Simulation summary

We ran r2SCAN+rVV10 on trigonal NaCsAsCl6 (No. 149) and found that its mean Bader charge on cesium atoms is 0.90 e, its mean Bader charge on sodium atoms is 0.88 e, its mean Bader charge on arsenic atoms is 1.56 e and its mean Bader charge on chlorine atoms is -0.56 e. We ran r2SCAN+rVV10 on triclinic C28H38Br2Cu2N2P2PtS2 (No. 2) and found that its absolute value of the nuclear quadrupole coupling constant of sulfur is 38.4 MHz, its max. NQR freq. (S) is 21.0 MHz, its electric field gradient Vzz at Br is -14.6 ×10²¹ V/m², its EFG asymmetry (Br) is 0.09, its absolute value of the nuclear quadrupole coupling constant of bromine is 109 MHz and its max. NQR freq. (Br) is 54.4 MHz. We ran DFT (r2SCAN) on orthorhombic AlZnAuTi (No. 47) and found that its n(Al 3p) per atom summed over filled states is 2.7 and its DOS-weighted average of E − EF over occupied Al 3p states is -3.47 eV. We ran r2SCAN+rVV10 on BaCaMgSbP (Cmc21) and found that its hydrostatic pressure coefficient of the energy gap is -28.5 meV/GPa, its calculated slope of Eg versus the natural logarithm of volume is 1.15 eV, its calculated volume deformation potential of the minimum direct band gap is 2.71 eV and its hydrostatic bulk modulus is 40.3 GPa. We ran DFT (r2SCAN) on orthorhombic In5Ni2Ba (No. 71) and found that its L* is 77, its CIE 1976 a* coordinate is 3, its CIELAB b* is -4 and its CIELAB chroma C* is 5. When tetragonal Pd5TiGe (No. 123) is calculated with DFT (r2SCAN), the nearest-neighbour bond length d(Pd–Ge) is 2.51 Å, the nearest-neighbour Pd–Pd distance is 2.75 Å and the nearest-neighbour bond length d(Ti–Pd) is 2.75 Å. When CrFe14Ge (Cmmm) is calculated with DFT (r2SCAN), the absolute value of the nuclear quadrupole coupling constant of germanium is 5.92 MHz and the max. NQR freq. (Ge) is 0.970 MHz. We ran DFT (r2SCAN) on trigonal TiRbIO6 (No. 149) and found that its n(O 2p) per atom summed over filled states is 4.9 and its occupied O 2p band center relative to the valence band maximum is -1.89 eV. When monoclinic C4H8K2N4NiO10 (No. 14) is calculated with r2SCAN+U+rVV10, the electric field gradient Vzz at K is -1.78 ×10²¹ V/m², the EFG asymmetry (K) is 0.95, the absolute value of the nuclear quadrupole coupling constant of potassium is 2.59 MHz, the max. NQR freq. (K) is 1.48 MHz, the electric field gradient Vzz at Ni is -22.6 ×10²¹ V/m² and the EFG asymmetry (Ni) is 0.09. We ran DFT (r2SCAN) on cubic Zn23Sc6Ge (No. 225) and found that its L* is 79, its CIE 1976 a* coordinate is 6, its CIELAB b* is 2 and its CIELAB chroma C* is 6. We ran DFT (r2SCAN) on trigonal Hf2MgP3 (No. 164) and found that its L* is 66, its CIE 1976 a* coordinate is -3, its CIELAB b* is -3 and its CIELAB chroma C* is 4. We ran r2SCAN+rVV10 on rocksalt BiGd and found that its interband part of Im ε(ω) at a photon energy of 3 eV is 12 and its interband part of Im ε(ω) at a photon energy of 5 eV is 10. We ran r2SCAN+U on TiMo(PO4)3 (R3c) and found that its E_hull is 19 meV atom⁻¹ and its density is 3.09 g/cm³. When orthorhombic LiRbCsI3 (No. 63) is calculated with r2SCAN+rVV10, the mean Bader charge on cesium atoms is 0.82 e, the mean Bader charge on rubidium atoms is 0.83 e, the mean Bader charge on lithium atoms is 0.89 e and the mean Bader charge on iodine atoms is -0.85 e. We ran r2SCAN+U on monoclinic NpIn2PbBr8 (No. 10) and found that its n(Pb 6s) per atom summed over filled states is 2.0, its occupied Pb 6s band center relative to the valence band maximum is -7.52 eV, its n(Pb 6p) per atom summed over filled states is 1.3, its n(In 5s) per atom summed over filled states is 1.9, its occupied In 5s band center relative to the valence band maximum is -2.44 eV and its n(In 5p) per atom summed over filled states is 0.8. When KLiHfO3 (Cmcm) is calculated with DFT (r2SCAN), the density of states effective mass for electrons is 2.6 m0, the NC (300 K) is 1e+20 cm⁻³, the energy separation to the next conduction band is 1.10 eV, the hole effective mass is 4.0 m0, the valence-band density-of-states effective mass is 12 m0 and the Nv at 300 K is 9.8e+20 cm⁻³.